Computed values

Within DFT-r2SCAN, ordered ZnS₀.₈Te₀.₂ (I4̄m2, tetragonal) is found to have a length of lattice vector a of 3.929 Å, a c of 27.48 Å, a density of 4.563 g cm⁻³ and an average nearest-neighbor distance of 2.377 Å.

Within DFT-r2SCAN, Au₄Ag (C2/m, monoclinic) is found to have a length of lattice vector a of 5.074 Å, a lattice parameter b of 14.51 Å, a c of 2.878 Å, a density of 17.02 g cm⁻³, an average nearest-neighbor distance of 2.875 Å and a mean interatomic distance between gold and its 12 nearest neighbouring atoms of 2.915 Å.